Computed values

gas-phase reaction SiH3(OEt) → SiH4 + MeCHO / CCSD(T)//PBE0-D3(BJ) (remark: not checked against measurements) / ΔH(298 K) of reaction 146.9 kJ mol⁻¹